DFT results

compound & space group & theory & remark & result \\
\hline
actinium iron oxide (Ac3Fe2O9) & P-3m1, #164 & r2SCAN+U & - & magnetic moment 0.50 μB per atom \\
lutetium cobalt boride (Lu2Co3B6) & Cmmm, #65 & r2SCAN & - & formation energy -0.55 eV per atom \\
nickel aluminum oxide (Ni3AlO6) & R3, #146 & r2SCAN & - & volume 8.9 Å³ per atom \\
Ba3BP3O12 & Ibca & PBE0, of the electrons alone, at long wavelengths & - & birefringence 0.031; refractive index 1.611 \\
Ca2Al2S5 & P-3m1 & HSE06 & - & theoretical band gap 2.64 eV \\
Ba(O2)2 & C2/c & r2SCAN & the magnetic order is undecided & largest atomic moment 0.42 μB; magnetisation 0.32 T; lead of parallel spins over the best other order 3 meV per magnetic atom \\
CaRhBe intermetallic & P4/nmm, #129 & vdW-DF3-opt2 & - & theoretical band gap 0.00 eV \\
LaHS & P63/mmc, #194 & r2SCAN & - & magnetic moment 0.00 μB per atom \\